Calculations on a vacuum-separated ZrO<sub>2</sub> (111) slab containing 5 cation planes and constructed from the non-centrosymmetric orthorhombic structure (space group Pca2_1) (polar axis c, with 1 × (O²⁻ added on the positive face and O²⁻ taken off on the negative face) per 46 Å² cell) with r2SCAN+rVV10 (remark: not checked against measurements; the k-mesh can miss a band edge) yield an ionization energy at the positive polar face of 6.18 eV, an ionization potential of the negatively polarized surface of 5.99 eV, an electron affinity χ of the positively poled surface of 2.20 eV, an EA of the negatively polarized surface of 2.01 eV and a calculated band gap (counting any surface states) of 3.99 eV. Calculations on decohesion at a (111) layer of lithium atoms substituting for rhodium in rhodium (Rh) [#225] (1 Li per 4 primitive in-plane unit cells (planar density 4.0 × 10¹⁴ cm⁻²), electrically neutral cell, fracture plane between layers initially 2.19 Å apart) with RPBE on rescaled r2SCAN geometries (remark: not checked against measurements; may be of another magnetic state) yield a change in work of separation per Li solute atom vs. the undoped crystal, without surface relaxation of -0.26 eV, a critical stress σ<sub>c</sub> for rigid cleavage, estimated at the r²SCAN peak-stress opening of 27.1 GPa and a relative change in cohesive strength vs. the pure crystal (estimated at the r2SCAN peak-stress separation) of -9.0 %. Calculations on an O vacancy in amorphous InGaZnO4 of low density (4.75 g/cm³) (mean over 3 sites with 3 In around the O site, Fermi level at the conduction band minimum, against ½O2) with DFT-HSE06 (remark: a learned potential made the glass; not checked against measurements) yield a defect formation energy, q = +2 of 4.12 eV. Calculations on Pd<sub>2</sub>Ca<sub>2</sub>Ge [#43] (r²SCAN meta-GGA geometry, axes labelled b, a, c from longest to shortest) with LAK + Boltzmann transport with a constant mean free path (remark: the same calculation in r2SCAN missed its lab check; the mean Hall coefficient's sign depends on the scattering that is assumed; so anisotropic that a polycrystal's value can lie far from the mean) yield a low-field Hall coefficient R<sub>0</sub> for H ∥ a at T = 295 K of -70.1 ×10⁻¹⁰ m³/C, an ordinary Hall coefficient R<sub>0</sub> at 295 K in a weak field parallel to b (negative for electron-like carriers) of -56.3 ×10⁻¹⁰ m³/C, a low-field ordinary Hall coeff. (295 K, B ∥ c, n-type negative) of -2.78 ×10⁻¹⁰ m³/C and a directionally averaged low-field Hall coefficient R<sub>0</sub> at T = 295 K of -43.1 ×10⁻¹⁰ m³/C.